Calculated properties

Calculations on the ordered Zr<sub>0.5</sub>Ti<sub>0.5</sub>O<sub>2</sub> (001) surface (space group I4<sub>1</sub>/a) (5.2 Å thick film) with PBE yield a conduction band minimum below the vacuum level of 4.15 eV.
Calculations on Hf<sub>2</sub>TiSi<sub>3</sub>C<sub>6</sub> (space group Cm) with PET-MAD-S 1.6+D3(BJ) (machine-learned potential) yield an aggregate shear-wave velocity V<sub>S</sub> of 3.432 km/s and a Debye temperature from elastic constants of 494.1 K.
Calculations on YSc<sub>3</sub>InN<sub>5</sub> (space group Imm2) with PET-OMAD-S (machine-learned potential) yield a formation energy per atom of -1.56 eV per atom.
Calculations on the AuCuSnBi (11-20) surface (space group P3m1) (6.7 Å thick film) with PBE yield a mean nearest-neighbour distance of 2.705 angstrom, a geometric slab thickness excluding atomic radii of 4.718 angstrom and a minimum atomic pair distance r<sub>min</sub> of 2.636 angstrom.
Calculations on the β-silicon nitride (0001) surface (4.4 Å thick film) with PBE+D3(BJ) yield a conduction band minimum below the vacuum level of 4.60 eV. Experiment gives Si3N4 (amorphous) an electron affinity of 2 eV.
Calculations on a (001) film of YSb (about 9 Å thick) with PBE yield a work function φ of 3.91 eV.
With revTPSS, we obtain for the Pb<sub>4</sub>S<sub>2</sub>SeTe (100) surface (space group C2/m) (21.1 Å thick film) a specific surface energy of 0.46 J/m2.
Calculations on a 2D form of ordered GeSe<sub>0.5</sub>S<sub>0.5</sub> with PBEsol yield an IP of 4.82 eV.